compound & case & method & remark & F 1s BE (vs. E_vac of the adsorbate-free surface, one-point calibration to experiment) [eV] \\
\hline
amorphous HfO2 with a surface fluorine density of 6.7 nm⁻² & F atom (bonded to 4 Hf of the surface) of reacted NF3 (split into NO (with O from the slab, with no bond to the surface) and 3 × F (on Hf)), surface coverage 0.84 nm⁻² & HSE06 ΔSCF on r2SCAN+rVV10 geometries & its lab check passed, but had no case like this; one small patch, and a learned potential made the glass; the surface is metastable, as it has a lower form; other products may be lower & 691.21 \\